First-principles data

1. CF3CO(ads) on Rh(211): rev-vdW-DF2 shortest bond from adsorbate O to surface Rh 2.04 Å, shortest bond from adsorbate C to surface Rh 2.05 Å, O-C bond length within the adsorbate 1.31 Å, C-C bond length within the adsorbate 1.54 Å, longest C-F bond length within the adsorbate 1.36 Å